{"formula": "TiVO4", "sg": "P-421m", "case": "neutral V vacancy, 24-atom cell", "xc": "PBEsol", "mean radial displacement of the defect's first coordination shell (positive outward) [Å]": 0.142, "maximum displacement of a host atom from its unrelaxed position [Å]": 0.286}
{"formula": "zinc metasilicate", "sg": "C2/m, #12", "case": "neutral v_Si, 30-atom supercell", "xc": "PBEsol", "mean radial displacement of the defect's first coordination shell (positive outward) [Å]": 0.166, "maximum displacement of a host atom from its unrelaxed position [Å]": 0.611}
{"formula": "ScGa3O6", "sg": "Cm", "case": "neutral O vacancy (next to 1 Ga and 2 Sc), 30-atom cell", "xc": "PBEsol", "mean radial displacement of the defect's first coordination shell (positive outward) [Å]": -0.215, "maximum displacement of a host atom from its unrelaxed position [Å]": 1.197}
{"formula": "cotunnite (lead(II) chloride)", "case": "neutral v_Cl (4-fold site), 24-atom supercell", "xc": "PBEsol", "mean radial displacement of the defect's first coordination shell (positive outward) [Å]": 0.002, "maximum displacement of a host atom from its unrelaxed position [Å]": 0.565}